According to N12, Ta3NbC2N2 [P-6m2] has a density of states N(E) averaged over approximately E$_F$ ± 0.2 eV of 0.542 states/eV per atom.

At the r2SCAN meta-GGA level, Ru4IrNiAl4(110) surface [P4mm, No. 99] (6.2 Å thick film) shows a density of states N(E) averaged over approximately E$_F$ ± 0.2 eV of 0.997 states/eV per atom.